{"formula": "4H-silicon carbide", "case": "F–B defect pair (F_i–B_Si), 4H polytype, charge 0, Cs symmetry, atom: the defect's B, with 1 F and 3 C as neighbours", "xc": "DFT-r2SCAN", "remark": "the structure may be metastable in r2SCAN", "single-atom spring constant k_max along the stiffest direction with all other atoms clamped [eV/Å²]": 21.5, "on-site force constant along the intermediate principal axis (all other atoms fixed) [eV/Å²]": 19.5, "minimum principal value of the onsite force-constant tensor Φ_ii (all other atoms clamped) [eV/Å²]": 16.1}
{"formula": "an O vacancy with added H near the interface of amorphous SiO2 on amorphous InGaZnO4 (model 2)", "case": "0.5 Å into the amorphous InGaZnO4 from interface 1", "xc": "DFT-HSE06", "remark": "one site in one model; includes a wider rearrangement of the stack; a lower structure may be missing; not checked against measurements", "H binding energy with E_F at the conduction band edge of a-InGaZnO4 (free-atom reference, positive = bound) [eV]": 2.90}
{"formula": "zinc-blende InAs", "sg": "F-43m", "case": "Si on As's site, charge -1, no free-carrier scattering, 1e20 defects/cm³", "xc": "HSE06 (partly with r²SCAN force constants) + T-matrix and Boltzmann transport", "remark": "the same calculation in r2SCAN missed its lab check on dopants that give free carriers; the defect's scattering is probably a little low", "lattice thermal conductivity κ_L at 300 K including only the force-constant perturbation of the defect [W/(m K)]": 24.9}
{"formula": "GaN(10-10) surface without adsorbates", "case": "reaction Zn (adatom) + Ga (top layer) → Zn (top layer) + Ga (adatom) (an adatom's exchange into the top layer), 1.32 nm² surface cell", "xc": "r²SCAN+rVV10", "remark": "not checked against measurements", "activation energy [eV]": 1.19, "reverse reaction barrier [eV]": 1.30}
{"formula": "Si(100)-(2×1) slab fully F-capped at the dimers, one F per dimer atom", "case": "etch step (*Si)SiF3 + *Ge-F → *Si + *Ge + SiF4(g) (SiF4 leaving, with a neighbour's F; once the site has reacted with 2 F2; Ge in place of one of the site's Si neighbours), 1.18 nm² surface cell", "xc": "HSE06-D3(BJ)//r²SCAN+rVV10", "remark": "not checked against measurements", "reaction energy to the adsorbed products, before desorption [eV]": -0.39}
{"formula": "nitrogen substituting for oxygen in amorphous indium gallium zinc oxide (In:Ga:Zn = 3:2:1)", "case": "E_F at the CB minimum, chemical potentials set to half the N2 and O2 energies, oxygen site previously 1.82 Å from Ga, 1.88 Å from Zn and 2.14 Å from In", "xc": "HISS", "remark": "a learned potential made the glass; not checked against measurements, and a related check on crystals missed; a single hole may be bound too weakly; one site in one model", "charged-state formation energy (q = 0) [eV]": 4.51}
{"formula": "low quartz (silicon dioxide)", "case": "substitutional C impurity at the Si site (C_Si), μ_tot(q = -1) = 1 μB, μ_tot(q = -2) = 0 μB", "xc": "HISS", "remark": "it has rearranged away from the named sites; one charge is never the lowest (negative U); the same atoms are lower as another defect; such values missed their lab check", "reorganization energy in charge state -1, from the optimized geometry of charge state -2 [eV]": 2.19, "electron–phonon coupling strength (Huang–Rhys factor) in charge state -1, from the geometry of charge state -2": 58, "effective vibrational quantum ħΩ at charge -1 along the generalized coordinate Q between charge states -1 and -2 [meV]": 33, "reorganization energy in charge state -2, from the optimized geometry of charge state -1 [eV]": 2.12, "electron–phonon coupling strength (Huang–Rhys factor) in charge state -2, from the geometry of charge state -1": 48, "effective vibrational quantum ħΩ at charge -2 along the generalized coordinate Q between charge states -1 and -2 [meV]": 39}
{"formula": "polar Pca2₁ phase of HfO2 with 6.25 cat.% Ni and compensating vacancies on 3.12% of O sites", "case": "zero pressure, single Hf30Ni2O62 SQS realization, uniform (no nucleation or domain walls) switching via Pbcm with through-plane O displacement past the cations", "xc": "HSE06 on r²SCAN+rVV10 geometries", "remark": "not checked against measurements", "ferroelectric switching barrier [meV per formula unit]": 197.8}
{"formula": "H interstitial in amorphous In-Ga-Zn-O (In:Ga:Zn = 1:3:6)", "case": "154-atom supercell, sample 4, E_F at the CBM, referenced to ½H2", "xc": "HSE06 (relaxed in HSE06)", "remark": "a learned potential made the glass; the activation energy is too high, to judge by measurements", "E_form,min + E_mig (long-range), charge +1 [eV]": 0.47}
{"formula": "alpha-aluminium oxide", "case": "vacancy on the O sublattice (V_O), charge +1, spin 1/2, about C2 symmetry, nucleus: O with 4 Al at 1.84 to 1.99 Å, 1.84 Å from the atom with the most spin, mean of 2 alike", "xc": "r²SCAN on HSE06 geometries", "remark": "in a test radical the isotropic part was over 25% off the all-electron value", "¹⁷O isotropic hyperfine coupling constant [MHz]": -10.3, "anisotropic ¹⁷O hyperfine coupling constant b (A∥ = a + 2b) [MHz]": -2.44}
{"formula": "Mg substituting for one Ni atom at a depth of 4.0 Å in Ni/Si-terminated NiSi(111)", "case": "b < a < c setting", "xc": "rev-vdW-DF2", "remark": "this method missed its lab check on pure metals", "incorporation energy of Mg in place of Ni with respect to crystalline Mg and ferromagnetic crystalline Ni [eV]": 2.44}
{"formula": "gaseous NiO(OH)⁻", "case": "triplet, anion of: hydroxooxonickel", "xc": "PBE0-D3(BJ)//ωB97X-D3(BJ)", "remark": "the singlet is spin-contaminated, so the true gap is probably about twice this", "E(singlet) − E(triplet) [eV]": 0.49}
{"formula": "aqueous oxidation of the Si-Si bond of SiHF-Si on an edge of a ten-atom cage cut from silicon and capped with H, as on a (100) face (a cluster model of silicon) by peracetic acid", "case": "3 extra explicit H2O, [etchant] = 1 M, multistep oxidation pathway", "xc": "LC-ωPBE-D3(BJ)/SMD//B3LYP-D4", "remark": "this method missed its lab check", "reactant-complex free energy at 25 °C, referenced to the free reactants [kJ mol⁻¹]": 21.5, "free energy of the adduct intermediate relative to the isolated reactants at 25 °C [kJ mol⁻¹]": 35.2, "Gibbs free energy of the product complex relative to the separated reactants at 25 °C [kJ mol⁻¹]": -475.9}
{"formula": "Ti2CN", "sg": "#141", "case": "vacancy-mediated Mo diffusion, ordered-alloy cell, substitutional defect at Ti as a complex with a Ti monovacancy", "xc": "RPBE on r²SCAN geometries", "remark": "not checked against measurements; activation energies built on it missed their lab check", "activation energy for migration in the [100] direction [eV]": 4.40, "upper bound on the migration barrier for three-dimensional diffusion [eV]": 4.83, "highest transition-state energy among the impurity hops, referenced to the ground-state impurity–vacancy complex [eV]": 4.40}
{"formula": "Au2 on S-deficient monolayer MoS2 (freestanding, one S vacancy per 16 top S sites)", "case": "unreacted with the surface", "xc": "DFT-PBEsol", "remark": "the same calculation in r2SCAN+rVV10 missed its lab check; only one of the forms has an atom in the vacancy", "energy of the heaped or upright form less the flat-lying form [eV]": -1.93}
{"formula": "pristine W(110)", "case": "reaction Mo(cht)(CO)3 → C10H7MoO3* + H* (by C-H scission; Mo(cht)(CO)3 = tricarbonyl(cycloheptatriene)molybdenum) at a full inhibitor layer of 3-hexyne (bound by hexyne → C6H9* + ½ H2; 3.4 per nm²), less one molecule per cell,, 1.48 nm² periodic slab, gas held at 10 Pa", "xc": "transition-state theory on optB88-vdW//r²SCAN+rVV10", "remark": "not checked against measurements; from a constrained structure, not a true saddle; no path to this product was searched; other bonds change too; the top may be a constrained point on the way into the layer; with estimated vibrations", "log10(r_net / s⁻¹) per site at 150 °C, competing reactions neglected": -11.5, "log10(r_net / s⁻¹) per site at 250 °C, competing reactions neglected": -10.3, "log10(r_net / s⁻¹) per site at 350 °C, competing reactions neglected": -9.4}
{"formula": "AlMe2(OiPr) adsorbed on TiN(111), with a full layer of O in the places of the next N, and H on one O in three", "case": "coverage 1.08 per nm², intact", "xc": "rev-vdW-DF2", "remark": "not checked against measurements; an idealized termination; counts from the monomer, though the vapour can be largely dimers; at best metastable, as a reacted form is lower in r2SCAN+rVV10", "binding energy to the surface (negative if bound) [eV]": -0.62}
{"formula": "amorphous TiO2 with 4.1 OH per nm²", "case": "reaction HfCp2Cl2 → Hf(C5H5)2Cl* + Cl* (HfCp2Cl2 = dichlorobis(cyclopentadienyl)hafnium), 1.46 nm² cell, gas at 10 Pa", "xc": "transition-state theory on r²SCAN+rVV10", "remark": "this method missed its lab check on sticking probabilities; one patch of a glass that a learned potential made; the product can fall back, so it assumes a further step that takes 1 s", "log10(r_net / s⁻¹) per site at 150 °C, competing reactions neglected": 0.6, "log10(r_net / s⁻¹) per site at 250 °C, competing reactions neglected": -1.8, "log10(r_net / s⁻¹) per site at 350 °C, competing reactions neglected": -3.9, "log10(r_net / s⁻¹) per site at 450 °C, competing reactions neglected": -5.4}
{"formula": "an isolated pair of neutral Ni and Sb atoms", "case": "lowest electronic state found, spin-unrestricted", "xc": "scalar-relativistic ωB97M-V", "remark": "unlike r2SCAN's", "number of unpaired electrons (n_α − n_β) at r = 1.2 Å": 1, "number of unpaired electrons (n_α − n_β) at r = 1.5 Å": 3, "number of unpaired electrons (n_α − n_β) at r = 2 Å": 3}
{"formula": "Cu", "sg": "Fm-3m", "case": "open step along [11-2] on the (111) surface, unreconstructed, one layer high, from the vicinal (132) surface with terraces 5.0 Å wide", "xc": "RPBE on rescaled PBEsol geometries", "remark": "such dipoles came out smaller than the few measured ones", "dipole moment per step-edge period μ_step (positive for a work function decrease) [D]": 0.233}
{"formula": "Al-terminated D023 Al3Zr(001) with a flat, clean surface", "case": "termination whose top layer sits 2.14 Å above the next (Al/Zr) layer, primitive surface unit cell", "xc": "r²SCAN + Boltzmann transport", "remark": "this method missed its lab check on pure metals", "diffuse scattering fraction 1 - p (0 for specular scattering)": 0.048, "one surface's contribution to (ρ − ρ_0)d in a thick film [μΩ cm nm]": 1.19, "unrelaxed 1 − p, with p the Fuchs specularity parameter (0 for specular reflection)": 0.043, "thickness-normalised excess resistivity Δρ·d for one surface of a thick film, 100% diffuse scattering [μΩ cm nm]": 24.66}
{"formula": "the gas-phase reaction Sc(iPr-amd)3 → Sc(iPr-amd)2 + iPr-amd", "case": "iPr-amd: N,N'-diisopropylacetamidinato", "xc": "r²SCAN-D4//PBE0-D3(BJ)", "remark": "not checked against measurements", "enthalpy of bond dissociation at 298 K [kJ mol⁻¹]": 444.9}
{"formula": "In-Ga-Zn oxide (amorphous, 10:1:1 metal atomic ratio)", "case": "O atom (bonded to 4 In; 3.79 Å from the defect) at interstitial H (charge -1; as a hydroxyl; nearest metals In at 2.6 Å, Zn at 2.6 Å, In at 2.7 Å, In at 2.8 Å and Zn at 2.9 Å)", "xc": "DFT-r2SCAN", "remark": "not checked against measurements; a learned potential made the glass; it may ionize in a larger cell; metals trap two of the electrons, and in HSE06 such forms are almost never as stable as charge +1; without the cell's charged background, about 0.2 eV higher per unit of positive charge; with the core hole its sign may differ", "initial-state O 1s core-level shift (CLS) from the mean O binding energy in the defect-free film [eV]": 0.26, "initial-state ΔBE(O 1s) vs. the same atom without the defect [eV]": 0.08}
{"formula": "the second intermediate in the aqueous cleavage of the Si-N bond of Si(NH2)3-NHBH2 (a cluster model of SiBN) by HF2⁻", "case": "3 further explicit waters, etchant at 1 mol/L, associative path; at this point: adduct", "xc": "ωB97M-V/SMD//B3LYP-D4", "Wiberg bond order between the central Si and the leaving N": 0.59, "IAO atomic charge at the Si centre [e]": 1.74, "IAO charge on the leaving N [e]": -0.92, "new-bond Si–F Wiberg index": 0.32}
{"formula": "solid Ga(C6H14NS)2Cl (C6H14NS has SMILES CN(C)CC(C)(C)[S-])", "case": "molecular crystal, space group P212121, 4 formula units per primitive cell, hypothetical packing copied from the In analogue", "xc": "rev-vdW-DF2", "calculated density [g cm⁻³]": 1.418, "smallest of the lattice parameters a, b and c [Å]": 10.475, "intermediate lattice parameter [Å]": 10.988, "greatest of the three unit-cell edge lengths [Å]": 15.043}
{"formula": "rhodium thermal ALD on Rh(111), metal precursor [RhCl(PF3)2]2, co-reactant Zn(C2H5)2", "case": "doses: 10 Pa for 2 s then 100 Pa for 10 s, with 5 s purges", "xc": "a mean-field microkinetic model on optB88-vdW//rev-vdW-DF2 (worse than guessing on published processes)", "remark": "this model missed its lab check; saturation is unsure, as dense layers rebuild the surface; self-limited growth, with solid C favoured", "net growth per cycle (GPC) of Rh at 200 °C [atoms/nm²]": 0.55}
{"formula": "Ge", "sg": "Fd-3m", "case": "in shear on (111) along [1-10], other stresses relaxed", "xc": "DFT-r2SCAN", "strain along the plane normal under 1.4% shear [%]": 0.0, "strain along the plane normal under 3.5% shear [%]": 0.0, "strain along the plane normal under 7% shear [%]": 0.1, "strain along the plane normal under 10.5% shear [%]": 0.3, "strain along the plane normal under 14% shear [%]": 0.5, "strain along the plane normal under 17.5% shear [%]": 0.7}
{"formula": "Al7ScN8", "sg": "#8", "case": "substitutional Mo impurity at the Al site (Mo_Al), alloy with ordered site occupancy, 2a crystallographic site with 4 adjacent nitrogen atoms, 1.91 Å away on average", "xc": "DFT-HSE06", "zero-phonon line for hole capture in charge state 0 [eV]": 3.49, "structural relaxation energy after a defect of charge 0 captures a hole [eV]": 0.88, "mean phonon energy of the q → q + 1 hole-capture transition with q = 0 [meV]": 74, "lower bound on the electron–phonon coupling strength (Huang–Rhys S) for hole capture at defect charge 0": 11.9, "classical barrier height E_b for nonradiative h⁺ capture at q = 0 [eV]": 1.94, "vertical emission energy for radiative hole capture by the 0 state [eV]": 2.61}
{"formula": "β-Si3N4(0001) with mixed NH2 (6.0 per nm²) and NH (6.0 per nm²) termination", "case": "reaction N-Zr(C5H5)(NMe2)2* + NH3 → N-Zr(C5H5)(NH2)(NMe2)* + HNMe2 (co-reactant's ligand exchange; following N-H* + ZrCp(NMe2)3 → N-Zr(C5H5)(NMe2)2* + HNMe2; the grafted Zr is bonded to one NH of the surface), 1.50 nm² surface cell", "xc": "transition-state theory on HSE06-D3(BJ)//r²SCAN+rVV10", "remark": "r2SCAN+rVV10 missed its lab check on barriers", "log10[k(300 °C)/s⁻¹], starting from the adsorbed state": 7.7, "log10[k(400 °C)/s⁻¹], starting from the adsorbed state": 8.5}
{"formula": "CCH2CH2C* → CCH2CHC* + H* on Ru(0001)", "xc": "optB88-vdW//rev-vdW-DF2", "remark": "not checked against measurements", "reaction energy with each species adsorbed separately [eV]": -0.11}
{"formula": "adsorbed Ta(CH3OH)(CH3O)3N on ε-TaN(10-11) (N termination)", "xc": "rev-vdW-DF2", "Ta–N bond length in the adsorbate [Å]": 1.90}
{"formula": "YAl3", "sg": "#194", "case": "vacancy-mediated Al self-diffusion jump, 2.78 Å hop along (0.14, -0.14, 0.5) in fractional coordinates", "xc": "PBEsol + a wind-force scattering model", "remark": "the same calculation in r2SCAN missed its lab check; its sign is often wrong in transition metals", "electron-wind coefficient K = Z*_wind ρ for current along the jump (negative for a push along the electron flow) [micro-ohm cm]": -179}